First-principles data

Compound  Space group  Method  Result
TiAlO3 (titanium aluminum oxide)  Pnma  r2SCAN  unit-cell edge length a 5.194 Å; cell parameter along the b axis 7.101 Å; c-axis lattice parameter 4.854 Å; mass density 4.558 g/cc; average distance from each atom to its closest neighbor 1.913 Å; shortest bond length from Ti to its first coordination sphere 2.041 Å
Mg-Rh-Ga compound Mg3Rh4Ga  P4/mmm  PBEsol  unit-cell edge length a 3.047 Å; c-axis lattice parameter 12.31 Å; mass density 8.057 g/cc; average distance from each atom to its closest neighbor 2.626 Å